Simulation summary

[revTPSS] ordered PbTe0.75S0.25 (Pm-3m) (remark: doubtful: the cell and its end members may not have kept one structure): energy of mixing from PbTe and PbS in the Fm-3m structure = 59.77 meV/atom